HSE06 gives As on Ga's site near the interface of Al2O3 on In0.5Ga0.5As(110) (9.1 Å into the In0.5Ga0.5As from interface 2, the lower (110) face of In0.5Ga0.5As against Al2O3, at a site bonded to 4 As) (remark: one site in one model; this method missed its lab check) a defect effective U parameter centered on charge state +1 of 0.35 eV.

r2SCAN on HSE06 geometries gives the Lu_Hf–Si_Hf complex in monoclinic hafnium(IV) oxide (P2_1/c) (charge 0, spin 1/2, about C1 symmetry, nucleus: Hf with 7 O at 2.05 to 2.23 Å, 2.16 Å from the atom with the most spin) (remark: a lower, rearranged state exists; the isotropic part lacks core polarization) an isotropic hyperfine coupling constant of ¹⁷⁷Hf of -9.74 MHz and a ¹⁷⁷Hf anisotropic hyperfine parameter b (A∥ = a + 2b) of -0.47 MHz.

optB88-vdW//rev-vdW-DF2 gives the reaction Cu(Me-amd)* → Cu(CH3NC(CH3)NCH2)* + H* on Al-terminated θ-CuAl2(001) precovered with 6.8 CH3 per nm² (1.46 nm² cell, Me-amd: N,N'-dimethylacetamidinate) (remark: the same calculation in rev-vdW-DF2 missed its lab check on clean surfaces' barriers; the surface itself rearranges; the layer rearranges into a higher form than its reference, and a lower one may exist) an energy barrier for the surface reaction from the adsorbed initial state of 1.56 eV, an apparent activation energy relative to the gas-phase reactant of -1.97 eV and a ΔEa,app (covered − clean), with gas-phase reference states of 1.88 eV.

LAK on r2SCAN geometries predicts that a Zn atom (bonded to 4 O; 3.94 Å from the defect) at an O vacancy holding one H (charge +1; as H on metal; the missing O was bonded to 3 In and 1 Zn; nearest metals In at 2.3 Å, In at 2.4 Å, In at 2.4 Å, Zn at 2.7 Å and In at 2.9 Å) in amorphous In-Zn-O with In:Zn = 2:1 (remark: such values missed their lab check; a learned potential made the glass; the structure isn't a minimum in HSE06; includes a lasting rearrangement of the glass) has a ⁶⁷Zn NQCC (C_Q) of 45.9 MHz.

r2SCAN+rVV10 gives Zr dopant at the coincidence-site-lattice interface between Mo(110) and two stacked graphene sheets (1.12 nm² per solute atom, 16:22 coincidence of surface unit cells, 6.2° in-plane rotation, strain in graphene of -0.1% and -2.6%) (remark: not checked against measurements; an idealized interface, with no sites tried inside the graphene) a solute binding energy at the most stable site relative to a substitutional site in bulk Mo, negative if bound of -1.81 eV.

LAK on r2SCAN geometries predicts that beryllium-doped GaAlAs2 (P-4m2) with [Be_Ga] = 1.4×10²¹ cm⁻³ (12.5% of that sublattice) (chemically ordered alloy, periodic neutral impurities, r2SCAN lattice of the undoped host, spin-orbit coupling neglected) (remark: not checked against measurements) has a number of mobile holes per impurity atom of 1.

RPBE predicts that Ti2AlC (P6_3/mmc) (MAX phase, relaxed shear along [-12-10] on (10-10)) has a shear stress (true) at 1.4% applied shear strain of 1.62 GPa, a shear stress (true) at 3.5% applied shear strain of 4.04 GPa, a shear stress (true) at 7% applied shear strain of 7.95 GPa, a shear stress (true) at 10.5% applied shear strain of 11.6 GPa, a shear stress (true) at 14% applied shear strain of 14.7 GPa and a shear stress (true) at 17.5% applied shear strain of 17.0 GPa.

a mean-field microkinetic model on rev-vdW-DF2 (worse than guessing on published processes) predicts that the Ti(C6H6)2/Al(CH3CH(CH2)CH3)3 thermal ALD process for Al3Ti on the Al-terminated Al3Ti(110) surface (doses: 10 Pa for 2 s then 100 Pa for 10 s, with 5 s purges) (remark: this model missed its lab check; the model has no sink for the precursor's carbon, so any that stays limits growth; the cycles deposit an excess of the co-reactant's metal, with solid C favoured; the co-reactant alone keeps depositing its own metal; not yet steady) has a net Al gain per ALD cycle at a substrate temperature of 200 °C of 8.9 atoms/nm² and a net Ti gain per ALD cycle at a substrate temperature of 200 °C of 0.00 atoms/nm².

HSE06-D3(BJ)//r2SCAN+rVV10 with a ωB97M-V cluster correction predicts that the etch step I(g) → I (on its neighbour Ge), with the surface's Ge-Ge (the named bond) parted, which frees GeI3 (the first reaction of I• near the Ge-Ge back bond of (*Ge)GeI3) on Ge(111) with one H bonded to every outermost Ge atom (surface unit cell of 1.25 nm²) (remark: not checked against measurements; without the halogen atom's spin-orbit coupling) has an adsorption energy of the unreacted molecule (negative = exothermic) of -0.45 eV and an E(product) − E(separated reactants) of -0.88 eV.

r2SCAN+rVV10 predicts that the etch step (*O)SiF3 + H2O(g) → *OH + SiF3(OH)(g) (H2O breaking the last Si-O back bond; once the site has reacted with 2 HF) on amorphous SiO2 with 1.4 free OH per nm² (at the Si that starts bonded to F at 1.56, F at 1.57, F at 1.58 and O at 1.59 Å, whose 1.59 Å bond breaks, 1.45 nm² cell) (remark: one patch of a glass that a learned potential made; one site of one small amorphous model; the surface is metastable, as it has a lower form) has an E_HOMO − E_vac of the slab before reaction of -8.31 eV, a slab LUMO energy vs. vacuum before the reaction step of -2.38 eV and a change in surface-normal dipole per cell at the TS vs. the pre-reaction surface (outward positive) of -0.05 e Å.

r2SCAN predicts that the Mo_Zr defect in zirconium disilicide (ZrSi2) (Cmcm) has a q_Bader(Mo) of 0.41 e, an atomic magnetic moment of molybdenum of 0 μB, a trace of the relaxation volume tensor of -8.3 Å³ and a closest Mo-Si contact of 2.65 Å.

HSE06 on r2SCAN geometries predicts that a Zn atom (bonded to 5 O at 1.96 to 2.26 Å) in amorphous In-Ga-Zn oxide (In:Ga:Zn = 1:4:1) (defect-free, quenched sample 8) (remark: such values missed their lab check; a learned potential made the glass) has a ⁶⁷Zn NQCC (C_Q) of -29.6 MHz.

LAK on r2SCAN geometries gives a Zn atom (bonded to 4 O; 2.44 Å from the defect) at interstitial H (charge -1; as a hydroxyl; nearest metals Zn at 2.4 Å, Zn at 2.4 Å, Zn at 2.5 Å, Zn at 2.6 Å and Ga at 2.7 Å) in amorphous Ga-Zn-O with Ga:Zn = 1:1 (remark: such values missed their lab check; a learned potential made the glass; metals trap two of the electrons; includes a lasting rearrangement of the glass) a ⁶⁷Zn NQCC (C_Q) of -17.0 MHz.

r2SCAN ΔSCF on r2SCAN+rVV10 geometries predicts that a W atom (bonded to O and 4 Cl, and to 2 Ir of the surface) of intact adsorbed WOCl4 on bare Ir(111) surface (θ = 0.98 nm⁻²) (remark: its lab check passed, but had no case like this; partly dissociated, with a bond stretched by over 18%; its calibration, in a metal, may not carry over; at best metastable, as a reacted form is lower; less sure for a transition metal in a compound) has a W 4f7/2 BE (vs. EF, one-point calibration to experiment) of 33.02 eV.

binary-encounter-Bethe (BEB) theory on G0W0 levels//ωB97X-D3(BJ) predicts that gaseous CuCl(PF3) (name: chloro(trifluorophosphine)copper) (remark: not checked against measurements) has a total electron-impact ionization cross section at the peak of 12.3 Å² and an electron impact energy at maximum σ_ion of 106 eV.

ωB97X-D3(BJ) gives the gas-phase silylation MoH2(EtCp)2 + SiH4 → MoH2(EtCp)(SiH3) + EtCpH (EtCpH: 1-ethylcyclopentadiene) (remark: an atom bridges the metal and another atom in the product) a reaction entropy ΔSr (298 K, 1 bar) of 80.0 J/(mol K) and a ΔZPVE from reactants to products of -4.2 kJ/mol.